First-principles data

Task: estimate the MACE-MPA-0+D3(BJ) (machine-learned potential) result for Ba6HfSn3O14 (#38).
Answer: lowest zone-center optical phonon frequency (negative if imaginary) 66.15 cm^-1

Q: What does LDA give for NiAuSn4 (#123) (remark: doubtful: it includes the strain energy of another functional's geometry)?
A: The ΔE_f is -0.16 eV atom⁻¹.

Task: estimate the r2SCAN result for YTaN2 (#156) (P3m1 order with 25% unlike pairs).
Answer: ΔE_f -1.47 eV atom⁻¹

Task: estimate the TASK result for ZrNi8 (#139) (no spin).
Answer: DOS near E_F (about ±0.4 eV) 1.460 states/eV per atom

Q: What does r2SCAN give for MgO4 (#10)?
A: The theoretical density is 2.618 g cm⁻³, the average nearest-neighbor distance is 1.518 Å, the cell parameter a is 2.893 Å, the lattice parameter b is 2.805 Å and the avg. NN distance at the Mg site (10 neighbors) is 2.285 Å.

Q: What does HSE06 give for MnInSi (Pnma) (on the lattice of MnAlSi)?
A: The theoretical energy gap is 1.54 eV.

Q: What does HLE17 give for YTaN2O (#12)?
A: The harmonic mean of the directional hole effective masses is 0.363 m₀.

Q: What does HSE06 give for BaCoZnAl (#160)?
A: The DOS near E_F (about ±0.2 eV) is 0.611 states/eV per atom.

Task: estimate the HSE06 result for Nb2MoO8 (#35) (+3% biaxial strain in the (001) plane).
Answer: theoretical energy gap 2.41 eV

Task: estimate the GAM result for Ni2SSe (#115) (on the lattice of Pt2SSe) (remark: doubtful).
Answer: maximum site-projected spin moment 0.120 μ_B

Task: estimate the SCAN0 result for KZnCoH6 (#149) (at 10 GPa).
Answer: theoretical energy gap 3.73 eV

Q: What does vdW-DF-cx give for PdNi3GeSi3 (#146)?
A: The DOS near E_F (about ±0.2 eV) is 0.368 states/eV per atom.